First-principles data

r2SCAN on r2SCAN+rVV10 geometries run on methyl-terminated OSG (SiCOH) with Me/Si = 1.0 (Si22C22O33H66 cell), reaction Si-CH3 + CH3OH → Si-OCH3 + CH4 of one molecule with one Si-CH3 bond, at one 1.85 Å bond picked for a low product, with the attacked Si bonded to 3 O and 1 C, and the leaving C to 3 H and 1 Si at angles of 111°, 111° and 112° to the bond (remark: not checked against measurements; the glass is a bond-switching model) finished: pre-reaction complex (PRC) formation energy from the free gas molecule and the empty glass host = 0.30 eV